{"formula": "tetragonal MgBeSe2", "sg": "P-4m2, tetragonal", "xc": "r2SCAN+D3(BJ)", "remark": "doubtful: it includes the strain energy of another functional's geometry", "E_mix (ref. MgSe and BeSe, both F-43m) [meV per atom]": 76.61}